Mg3N2 (space group P6_3/mmc), for T = 600 K
functional: r2SCAN
intragrain lattice thermal conductivity along a for a grain size of 100 nm: 4.2 W/(m·K)
grain-interior phonon thermal conductivity parallel to b at 100 nm grain size: 4.2 W/(m·K)
lattice thermal conductivity κL of an individual 100 nm crystallite along the c axis: 5.8 W/(m·K)

CuCaF4 (space group I4/mcm)
functional: PBEsol+U
static dielectric constant ε0: 7.5

Ag3SbSe2S2 (space group C2), electrons
functional: HSE06 + SOC
S (900 K, doping 1e+18 cm⁻³): -447 μV/K
S (900 K, doping 1e+19 cm⁻³): -257 μV/K
S (900 K, doping 1e+20 cm⁻³): -112 μV/K

Sr6TeSe3S2 (space group C2/m), at 300 K
functional: r2SCAN+rVV10
frequency at 50% cumulative lattice thermal conductivity for 100 nm grains: 63 cm-1
frequency at 90% cumulative lattice thermal conductivity for 100 nm grains: 117 cm-1

WMoSeS3 (space group P3m1), electrons
functional: HSE06 + SOC
S (600 K, doping 1e+18 cm⁻³): -530 μV/K
S (600 K, doping 1e+19 cm⁻³): -332 μV/K
S (600 K, doping 1e+20 cm⁻³): -142 μV/K
S (600 K, doping 1e+21 cm⁻³): -88 μV/K

Pd9Mn7 (space group I4/mmm), for T = 300 K
functional: r2SCAN
remark: metallic, and in good metals electrons carry most of the heat; the lattice part leaves out scattering by electrons, so may be too high
electronic contribution to the thermal conductivity (WF law, PBEsol, 300 K): 56 W/(m·K)
lattice contribution to the thermal conductivity parallel to a: 5.4 W/(m·K)
κL,b: 5.4 W/(m·K)
LTC along the c-axis: 6.3 W/(m·K)

Ca2Ge3O8 (space group C2/m), electrons
functional: r2SCAN + SOC
S (600 K, doping 1e+18 cm⁻³): -465 μV/K
S (600 K, doping 1e+19 cm⁻³): -271 μV/K
S (600 K, doping 1e+20 cm⁻³): -105 μV/K

RhZnF7 (space group Imma)
functional: r2SCAN
√⟨u²⟩ per Cartesian component for Zn at 0 K: 0.046 angstrom
√⟨u²⟩ per Cartesian component for Rh at 0 K: 0.041 angstrom
√⟨u²⟩ per Cartesian component for F at 0 K: 0.072 angstrom

Bi4Ba8H2O (space group I4/mmm), holes
functional: r2SCAN + SOC
remark: The undoped crystal's own electrons and holes change the coefficient by 10 μV/K or more up to 10¹⁸ per cm³ at 600 K and up to 10¹⁹ at 900 K, and the second set's often at heavier doping and lower temperature too. Those values hang on the gap, and on giving electrons and holes the same relaxation time. r2SCAN usually makes a gap too narrow. HSE06 gives these bands a gap of 0.47 eV
S (600 K, doping 1e+18 cm⁻³): 282 μV/K
S (600 K, doping 1e+19 cm⁻³): 248 μV/K
S (600 K, doping 1e+20 cm⁻³): 97 μV/K

Mg2InVN4 (space group Pmn21), holes
functional: r2SCAN + SOC
maximum PF/τ at 300 K: 15 ×10¹⁰ W/(m K² s)
maximum PF/τ at 600 K: 27 ×10¹⁰ W/(m K² s)
maximum PF/τ at 900 K: 36 ×10¹⁰ W/(m K² s)

PtMg2 (space group I4/mcm)
functional: PBEsol + SOC
energy below which phonons contribute half of the electrical resistivity at 77 K: 12 meV

CdMgSeS (space group R3m)
functional: r2SCAN and r2SCAN+rVV10
remark: signs depend on the cell's orientation
electro-optical coefficient r33: 1.78 pm/V
electro-optical coefficient r22: -1.62 pm/V
electro-optical coefficient r13: -0.87 pm/V
electro-optical coefficient r51: -0.68 pm/V